{"formula": "LuCuO2", "sg": "P63/mmc", "xc": "r²SCAN", "Fröhlich α (electrons)": 1.56, "electron polaron binding energy E_p [meV]": 83, "electron polaron effective mass [m₀]": 0.92, "hole Fröhlich parameter α_h": 4.20, "polaron binding energy E_p (holes) [meV]": 237, "polaron mass for holes [m₀]": 14}
{"formula": "orthorhombic SrSeO3", "sg": "Pnma, No. 62", "xc": "r²SCAN", "Fröhlich α (electrons)": 7.03, "hole Fröhlich parameter α_h": 8.19, "average longitudinal optical (LO) phonon energy [meV]": 38}
{"formula": "CaCl2-type CaBr2", "sg": "Pnnm", "xc": "r2SCAN+rVV10 and r2SCAN", "Fröhlich α (electrons)": 3.87, "electron polaron binding energy E_p [meV]": 102, "electron polaron effective mass [m₀]": 2.0, "hole Fröhlich parameter α_h": 4.62, "polaron binding energy E_p (holes) [meV]": 126, "average longitudinal optical (LO) phonon energy [meV]": 25}
{"formula": "monoclinic Ga2TeSeS", "sg": "Cc, No. 9", "xc": "r2SCAN+rVV10 and r2SCAN", "Fröhlich α (electrons)": 0.764, "electron polaron binding energy E_p [meV]": 20, "electron polaron effective mass [m₀]": 0.46, "hole Fröhlich parameter α_h": 1.10, "polaron binding energy E_p (holes) [meV]": 30, "average longitudinal optical (LO) phonon energy [meV]": 26}
{"formula": "rhombohedral ordered CdSe0.25S0.75", "sg": "R3m, No. 160", "xc": "r2SCAN+rVV10 and r2SCAN", "Fröhlich α (electrons)": 0.479, "electron polaron binding energy E_p [meV]": 16, "electron polaron effective mass [m₀]": 0.15, "hole Fröhlich parameter α_h": 1.29, "polaron binding energy E_p (holes) [meV]": 44, "average longitudinal optical (LO) phonon energy [meV]": 34}
{"formula": "beta-GaS", "sg": "P63/mmc", "xc": "r2SCAN+rVV10 and r2SCAN", "Fröhlich α (electrons)": 0.568, "electron polaron binding energy E_p [meV]": 25, "electron polaron effective mass [m₀]": 0.56, "hole Fröhlich parameter α_h": 0.745, "polaron binding energy E_p (holes) [meV]": 33, "polaron mass for holes [m₀]": 0.63}
{"formula": "monoclinic Ba2LaCu5S6", "sg": "C2/m, No. 12", "xc": "r²SCAN", "Fröhlich α (electrons)": 1.60, "electron polaron binding energy E_p [meV]": 43, "electron polaron effective mass [m₀]": 1.1, "hole Fröhlich parameter α_h": 1.89, "polaron binding energy E_p (holes) [meV]": 51, "polaron mass for holes [m₀]": 1.6}
{"formula": "trigonal AgMgScF6", "sg": "P-31c, No. 163", "xc": "r²SCAN", "Fröhlich α (electrons)": 4.25, "electron polaron binding energy E_p [meV]": 205, "electron polaron effective mass [m₀]": 1.8, "average longitudinal optical (LO) phonon energy [meV]": 45}